When LaY3Pt4Bi4 (Cm, No. 8) (biaxially strained by +1.2% in the (001) plane) is calculated with GGA-PBEsol, the longest distance from La to its first shell of neighbours is 2.985 Å and the strain normal to the (001) plane is -1.037 %.